crystal, space group, functional, remark, result
trigonal lanthanum hafnium oxide LaHfO, #147, DFT (r2SCAN), the magnetic order is undecided, largest atom-resolved magnetic moment 0.06 μB; μ0M 0.00 T; absolute spin polarisation at the Fermi level 12 %; min(E_non-FM) − EFM 0.0 meV per magnetic atom
trigonal lanthanum cobalt aluminum oxide LaCo2AlO5, #143, r2SCAN+U, -, largest atom-resolved magnetic moment 2.44 μB; μ0M 0.00 T; min(E_non-FM) − EFM -73 meV per magnetic atom
hexagonal NiLa3BSe7, #173, DFT (r2SCAN), -, largest atom-resolved magnetic moment 1.33 μB; μ0M 0.00 T; min(E_non-FM) − EFM -69 meV per magnetic atom
monoclinic bismuth cobalt tin oxide Bi2CoSnO6, #14, HSE06+D3, -, largest atom-resolved magnetic moment 2.58 μB; μ0M 0.00 T; min(E_non-FM) − EFM -11 meV per magnetic atom
monoclinic bismuth rhodium ruthenium oxide BiRhRuO6, #14, r2SCAN+rVV10, -, largest atom-resolved magnetic moment 1.05 μB; μ0M 0.00 T; absolute spin polarisation at the Fermi level 0.00 %; min(E_non-FM) − EFM -51 meV per magnetic atom
triclinic zinc molybdenum oxide Zn3MoO5, #1, DFT (r2SCAN), the magnetic order is undecided, largest atom-resolved magnetic moment 0.70 μB; μ0M 0.00 T
orthorhombic YVCo3 intermetallic, #59, DFT (r2SCAN), -, largest atom-resolved magnetic moment 1.81 μB; μ0M 0.00 T; absolute spin polarisation at the Fermi level 0.00 %; min(E_non-FM) − EFM -4 meV per magnetic atom
triclinic NiTeSe5, #2, r2SCAN+rVV10, -, largest atom-resolved magnetic moment 1.00 μB; μ0M 0.00 T; absolute spin polarisation at the Fermi level 46 %
orthorhombic iron scandium selenide FeScSe3, #67, r2SCAN+rVV10, -, largest atom-resolved magnetic moment 3.23 μB; μ0M 0.00 T; min(E_non-FM) − EFM -413.8 meV per magnetic atom
rhombohedral Cs3RbO6, #167, r2SCAN+rVV10, the magnetic order is undecided, largest atom-resolved magnetic moment 0.23 μB; μ0M 0.11 T; absolute spin polarisation at the Fermi level 100 %; min(E_non-FM) − EFM 2 meV per magnetic atom
orthorhombic FeGa2Al intermetallic, #63, DFT (r2SCAN), -, largest atom-resolved magnetic moment 1.28 μB; μ0M 0.20 T; absolute spin polarisation at the Fermi level 16 %; min(E_non-FM) − EFM 9.6 meV per magnetic atom
hexagonal zinc iron scandium oxide Zn2FeScO5, #194, r2SCAN+U, -, largest atom-resolved magnetic moment 4.07 μB; μ0M 0.00 T; min(E_non-FM) − EFM -20 meV per magnetic atom
DyMn4Si2, P42/mnm, DFT (r2SCAN), 4f moments left out, largest atom-resolved magnetic moment 3.41 μB; μ0M 0.00 T; absolute spin polarisation at the Fermi level 0.00 %
monoclinic calcium iron scandium nitride CaFe2ScN3, #8, DFT (r2SCAN), -, largest atom-resolved magnetic moment 2.78 μB; μ0M 0.00 T; min(E_non-FM) − EFM -253 meV per magnetic atom
tetragonal AlMn8Ti6ScH2, #123, DFT (r2SCAN), -, largest atom-resolved magnetic moment 3.06 μB; μ0M 0.68 T; absolute spin polarisation at the Fermi level 43 %
FeGa2Sn, C2221, DFT (r2SCAN), the magnetic order is undecided, largest atom-resolved magnetic moment 2.13 μB; μ0M 0.30 T; absolute spin polarisation at the Fermi level 21 %; min(E_non-FM) − EFM 3 meV per magnetic atom